Calculated properties

When Rb₂AgVTe₄ (Fddd) is calculated with HSE06, the calculated VBM–CBM gap is 1.00 eV.